{"compound": "monoclinic SrScF5", "space_group": "C2/c", "method": "r2SCAN meta-GGA", "calculated smallest direct gap [eV]": 6.53}
{"compound": "hexagonal CsZr2Te3", "space_group": "P-6m2", "method": "DFT (PBEsol)", "ΔH_f [eV per atom]": -0.93}
{"compound": "rhombohedral NaLiSc2O4", "space_group": "R-3m", "method": "DD-r²SCANH", "E_g^dir − E_g (DD-r2SCANH) [eV]": 0.76}
{"compound": "marcasite-type ruthenium diantimonide(001) surface", "method": "r²SCAN+rVV10", "γ_surf [J m⁻²]": 1.55}